Computed values

With HSE06, we obtain for an ultrathin sheet of MoS2 (with +1.2% equibiaxial strain applied in the sheet plane) an electron affinity of 4.20 eV.